DFT results

We ran CCSD(T)//ωB97X-D3(BJ) on the gas-phase dissociation SbCl2(NMe2) → SbCl2 + NMe2 (remark: not checked against measurements) and found that its bond dissociation energy at 0 K is 2.48 eV.
When the gas-phase dissociation SnEtCl3 → SnCl3 + C2H5 is calculated with PBE0-D3(BJ)//ωB97X-D3(BJ) (remark: not checked against measurements), the bond dissociation energy at 0 K is 2.65 eV.